Simulation summary

formula, symmetry, functional, average distance d_avg from Dy to the 8 nearest atoms [Å]
DyNbO4, C2/c, DFT-PBEsol, 2.349